crystal	symmetry	theory	remark	result
tetragonal Zr2N	No. 141	DFT-r2SCAN	-	E_form -1.38 eV/atom
orthorhombic FeC2	No. 71	PBEsol+DMFT	-	maximum PM-phase persistent d-shell moment 0.095 Bohr magnetons; max. d-shell μ_inst 1.519 Bohr magnetons; quasi-particle mass in units of the bare band mass 1.214
tetragonal Mg2PbSiAs4	No. 82	PET-OMat-S (machine-learned potential)	without LO-TO splitting	ω_max(Γ) 363 cm-1
rhombohedral MgInAlO4	No. 160	DFT-r2SCAN	-	E_form -2.72 eV/atom